Calculated properties

VWMoMn (F-43m), Sb substituting for V, 1 in 8; LDA+U (remark: doubtful: the moment doesn't fit the electron count, so bands are partly filled on this k-mesh); total spin magnetic moment of the cell: 11.23 Bohr magnetons; highest spin magnetic moment among all atomic sites: 3.546 Bohr magnetons
In3P2As (Pmm2), neutral P vacancy (site 1 of 3), 24-atom cell; GGA-PBEsol (remark: doubtful); total spin magnetic moment of the cell: 0.346 Bohr magnetons; highest spin magnetic moment among all atomic sites: 0.025 Bohr magnetons
LaCoN₃ (P1̄, No. 2), neutral N vacancy defect (Vac_N) (4-fold site), 30-atom cell; GGA-PBEsol (remark: doubtful: the cell isn't fully relaxed); total spin magnetic moment of the cell: 1 Bohr magnetons; highest spin magnetic moment among all atomic sites: 0.656 Bohr magnetons
Cs₂GeP₂ (Ibam, No. 72), Sb substitutional on Ge (Sb_Ge), 1 in 6; TASK; total spin magnetic moment of the cell: 1.008 Bohr magnetons; highest spin magnetic moment among all atomic sites: 0.096 Bohr magnetons
chromium selenide bromide (P3m1, No. 156), neutral Cr vacancy defect (Vac_Cr), 27-atom cell; r²SCAN+rVV10 (remark: doubtful); total spin magnetic moment of the cell: 21 Bohr magnetons; highest spin magnetic moment among all atomic sites: 3.076 Bohr magnetons
CsMg₄Bi₃ (P4/mmm, No. 123), neutral Bi vacancy defect (Vac_Bi) (4-fold site), 32-atom cell; optPBE-vdW; total spin magnetic moment of the cell: 0.999 Bohr magnetons; highest spin magnetic moment among all atomic sites: 0.048 Bohr magnetons
W₂Mo₂S₅Te₃ (P3m1, No. 156), neutral Te vacancy defect (Vac_Te) (site 1 of 3), 48-atom cell; MS1; total spin magnetic moment of the cell: 0.064 Bohr magnetons; highest spin magnetic moment among all atomic sites: 0.018 Bohr magnetons
Ba₆PtS₅ (C2/m, No. 12), P substitutional on S (P_S) (site 3 of 3), 1 in 15; r²SCAN+rVV10; total spin magnetic moment of the cell: 1 Bohr magnetons; highest spin magnetic moment among all atomic sites: 0.693 Bohr magnetons
NbOCl2Br (C2), neutral Nb vacancy, 30-atom cell; DFT-LDA; total spin magnetic moment of the cell: 1 Bohr magnetons; highest spin magnetic moment among all atomic sites: 0.383 Bohr magnetons
β-H₃Fe₂O₃Cl, Cu substitutional on Fe (Cu_Fe) (4-fold site), 1 in 8; r²SCAN; total spin magnetic moment of the cell: 29 Bohr magnetons; highest spin magnetic moment among all atomic sites: 3.684 Bohr magnetons
strontium yttrium oxide (Cmcm, No. 63), Na substitutional on Sr (Na_Sr), 25% Na; r²SCAN+D3(BJ); total spin magnetic moment of the cell: 1 Bohr magnetons; highest spin magnetic moment among all atomic sites: 0.134 Bohr magnetons
CsCl-type PdIn, Fe substitutional on Pd (Fe_Pd), 6.25% Fe; HSE (remark: doubtful); total spin magnetic moment of the cell: 2.704 Bohr magnetons
MgTiTa2O8 (C2), Al substituting for Ti, 1 in 4; r²SCAN; total spin magnetic moment of the cell: 1 Bohr magnetons; highest spin magnetic moment among all atomic sites: 0.195 Bohr magnetons
silica (C2/c, No. 15), vanadium substitutional on Si (site 1 of 2), 16.7% V; r²SCAN+SOC; total spin magnetic moment of the cell: 1 Bohr magnetons; highest spin magnetic moment among all atomic sites: 0.920 Bohr magnetons; maximum magnitude of the site-projected orbital moment: 0.011 Bohr magnetons
Cs₂SbSnH (P1̄, No. 2), neutral native Sb interstitial (Sbᵢ), 30-atom cell; r²SCAN+D3(BJ)-ATM; total spin magnetic moment of the cell: 0.999 Bohr magnetons; highest spin magnetic moment among all atomic sites: 0.186 Bohr magnetons
YCuO₃ (Pnma, No. 62), Hf substitutional on Y (Hf_Y), 1 in 8; r²SCAN+D3(BJ)-ATM (remark: doubtful: the moment doesn't fit the electron count, so bands are partly filled on this k-mesh); total spin magnetic moment of the cell: 0.860 Bohr magnetons; highest spin magnetic moment among all atomic sites: 0.089 Bohr magnetons
K3CoN6O12 (Fm-3), neutral H interstitial, 44-atom cell; OFR2; total spin magnetic moment of the cell: 1 Bohr magnetons; highest spin magnetic moment among all atomic sites: 0.306 Bohr magnetons
K₂TlFeO₄ (I4̄, No. 82), Pb substitutional on Fe (Pb_Fe), 1 in 4; r²SCAN50 (remark: not the ground state); total spin magnetic moment of the cell: 14 Bohr magnetons; highest spin magnetic moment among all atomic sites: 4.319 Bohr magnetons
indium niobate (Pnc2, No. 30), neutral In-on-Nb antisite (In_Nb), 24-atom cell; DFT-LDA; total spin magnetic moment of the cell: 1.998 Bohr magnetons; highest spin magnetic moment among all atomic sites: 0.440 Bohr magnetons
RbKTeF6 (P3), neutral Cu interstitial, 27-atom cell; PBEsol+U; total spin magnetic moment of the cell: 1 Bohr magnetons; highest spin magnetic moment among all atomic sites: 0.509 Bohr magnetons
Cd7SSe2Te4 (Cm), Mn substituting for Cd (site 4 of 7), 1 in 14; GGA-PBEsol; total spin magnetic moment of the cell: 5 Bohr magnetons; highest spin magnetic moment among all atomic sites: 4.206 Bohr magnetons
CdZn6S7 (R3m), Bi substituting for Zn (site 2 of 6), 1 in 18; r²SCAN+D4; total spin magnetic moment of the cell: 1 Bohr magnetons; highest spin magnetic moment among all atomic sites: 0.307 Bohr magnetons
H2CuSe2O6 (P21/c), Cr substituting for Cu, 1 in 4; r²SCAN+rVV10 (remark: not the ground state); total spin magnetic moment of the cell: 5 Bohr magnetons; highest spin magnetic moment among all atomic sites: 2.538 Bohr magnetons
Li3TaO4 (C2/m), neutral O vacancy (next to 5 Li and 1 Ta), 48-atom cell; r²SCAN+D3(BJ)-ATM; total spin magnetic moment of the cell: 2 Bohr magnetons; highest spin magnetic moment among all atomic sites: 0.202 Bohr magnetons